Computed values

compound; space group; case; theory; remark; electron affinity [eV]; experiment
ordered Mg0.25Cd0.25Hg0.5Br2; -; sheet; HSE06@PBE; -; 4.61; -
tetragonal HfO2 (100) surface; -; d_slab = 5.4 Å; revPBE; -; 2.01; HfO2 (phase not stated): electron affinity = 2.7 eV
Si3CGe2; P3m1; (11-20) surface, 3.6 Å film; PBEsol; -; 4.41; -
ordered Ga0.5Al0.5P0.75As0.25 (010) surface; Cm; d_slab = 9.8 Å; WC; -; 3.87; -
beta-GaSe; P63/mmc; sheet, 1L; r²SCAN+D4; -; 3.58; GaSe (phase not stated): electron affinity = 3.35 eV
2H-PbI2; -; sheet, 1L; HSE06@PBE; -; 3.53; -
HfSeS; -; sheet; HSE03; -; 5.02; -
CuInS2; P63/mmc; (11-20) surface, 9.8 Å film; r2SCAN; -; 4.31; CuInS2 (chalcopyrite, I-42d): electron affinity = 4.04 eV
hexagonal CdTe (11-20) surface; -; d_slab = 6.9 Å; HSE06@PBE; -; 3.35; CdTe (F-43m): electron affinity = 4.28 eV (p-type)
InGaSSe; P63mc; sheet, 1 layer; RPBE+D3; doubtful; 4.20; -
Sn3SSe5; P31m; sheet, 1L; rev-vdW-DF2; doubtful; 5.50; -
1T-PtSe2; P-3m1; sheet, 2 layers thick; LDA; -; 4.91; -
ordered InSe0.5S0.5; P-3m1; sheet, 3 layers thick; r²SCAN+D3(BJ); doubtful; 4.71; -
Mg2Ge3O8 (100) surface; C2/m; d_slab = 4.9 Å; r2SCAN; -; 1.54; -
Ge2Si (100) surface; Pmn21; 6.0 Å film with H-terminated surfaces; HSE06; -; 2.90; -
ordered In0.5Al0.5P (110) surface; Pmc21; d_slab = 10.4 Å; HSE03; -; 3.70; -
ZrCoBi; F-43m; (110) surface, 4.3 Å film; PBEsol; -; 3.81; -
KNa2AsO4 (100) surface; I-42m; d_slab = 11.5 Å; r2SCAN; -; 2.61; -
orthorhombic perovskite ScAlO3 (001) surface; -; d_slab = 7.5 Å; LDA; -; 3.19; -
B3 AlAs (110) surface; -; d_slab = 10.1 Å; PBE; -; 4.50; AlAs (F-43m): electron affinity = 3.5 eV (approximate value)
ordered BiSbSe0.5Te2.5; -; sheet; SCAN; -; 4.58; -
orthorhombic MgSiO3 perovskite (001) surface; -; d_slab = 4.7 Å; LDA; -; 2.90; -
TiSnS4; C2/m; sheet, 3 layers; r2SCAN; -; 6.46; -
2-MnP4 (001) surface; -; d_slab = 9.8 Å; PBE; doubtful; 4.93; -
Li4NCl (11-20) surface; R-3m; d_slab = 5.4 Å; HSE06@PBE; -; 1.48; -
K2PtH4 (100) surface; I4/mmm; d_slab = 5.7 Å; LDA; -; 1.87; -
3R-CuInO2 (11-20) surface; -; d_slab = 6.7 Å; r2SCAN; -; 4.10; -
rhombohedral CrBr3; -; sheet, 2 layers thick; r²SCAN+rVV10; -; 4.87; -
BiSbSe3; R3m; sheet, 2 layers; PBEsol+D3(BJ); doubtful; 5.05; -
1T-HfSe2; P-3m1; sheet, 2 layers; HSE06@PBE; -; 4.69; -
Mg2Cd2HgTeSe4; C2; (100) surface, 4.8 Å film; HSE06@PBE; -; 4.12; -
Hg2ZnS2Se (11-20) surface; P3m1; d_slab = 4.2 Å; HSE06; -; 3.88; -